Calculated properties

hexagonal La2O3, Mn on the La site, charge +2, spin 1, about C3v symmetry, nucleus: La with 7 O at 2.32 to 2.85 Å, 3.43 Å from the atom with the most spin, mean of 3 alike / HSE06 hybrid DFT (remark: hardly checked against measurements for such a metal; the isotropic part lacks core polarization) / isotropic ¹³⁹La hyperfine coupling a: 19.0 MHz / axial ¹³⁹La hyperfine coupling b (A∥ = a + 2b): 2.44 MHz